First-principles data

Task: estimate the PBE0@PBE result for sinoite (Si<sub>2</sub>N<sub>2</sub>O) (uniaxially strained by -2% along [100]).
Answer: computed direct gap E<sub>g</sub>,dir 7.518 eV